Computed values

Compound & Symmetry & Case & Functional & Result \\
\hline
Ta5Ge3 & No. 140 & (112) facet & DFT (r2SCAN) & electron work function 3.9 eV \\
zircon-type ZrSiO4 & - & - & DFT (r2SCAN) & largest principal value of the r2SCAN BTE lattice thermal conductivity tensor at room temperature 24.15 W/mK \\
BeCr2O4 & Pnma & temperature: 300 & Boltzmann equation in PBEsol & phonon ⟨Γ/ω⟩ at room temperature (PBEsol, BTE) 0.52 %; coherence fraction κC/κL at room temperature (PBEsol, BTE) 1.03 % \\
RbSeO2F & P21/m & - & the Bethe-Salpeter equation for an X-ray absorption spectrum (on r2SCAN's bands) & F K-edge XANES first-peak cross section (BSE) 2.02 Mb \\
HfNi12Zn3 & No. 229 & - & DFT (r2SCAN) & calculated bandgap 0.0 eV \\
Sr3Ge2O7 & No. 139 & temperature: 600 & Boltzmann equation in PET-MAD, on a structure that the potential relaxed and DFT didn't & ratio of coherences' conductivity κC to total lattice thermal conductivity at 600 K (Boltzmann equation, machine-learned force field) 18.14 %; fractional four-phonon scattering rate Γ4/Γ_tot of heat-carrying phonons at 600 K from the Boltzmann transport equation (BTE) using an ML interatomic potential 9.8 %; phonon mean-free-path at a normalised accumulated thermal conductivity of 0.5 at 600 K (Peierls–Boltzmann equation, ML interatomic potential) 10.6 nm; BTE-calculated a-axis lattice thermal conductivity κL at T = 600 K using a machine learning potential (MLP) 4.56 W/mK; bb component of the lattice thermal conductivity tensor at 600 K (BTE with MLIP force constants) 4.56 W/mK; phonon thermal conductivity along the c axis at 600 K from the BTE with an ML potential 2.79 W/mK \\
CdGa9Sb9Se & No. 160 & - & r2SCAN with independent particles and HSE06's gap, at long wavelengths & static birefringence Δn (IPA) 0.021; index of refraction n(λ → ∞) at the independent-particle level 3.54 \\
LiGaTeS & Pna21 & temperature: 600, bands: hse06, carriers: electrons, doping: 19 & strained cells' stresses (r2SCAN+rVV10) & P-wave modulus (AMSET input) 65 GPa \\
Zr4C3O & No. 12 & - & DFT (r2SCAN) & bulk modulus B0 224 GPa \\
YMg30NiO32 & No. 123 & - & r2SCAN+U & formation energy per atom -3.0 eV atom⁻¹ \\
Cd2SnO4 & Pbam & - & hybrid DFT (HSE06) & calculated Eg^dir 2.12 eV; ρ_calc 7.63 g/cm3; formation energy ΔEcp relative to the most competing phases 21 meV/atom \\
Ba3AlSb3 & No. 64 & - & r2SCAN+rVV10 & largest principal value of the r2SCAN BTE lattice thermal conductivity tensor at room temperature 1.25 W/mK \\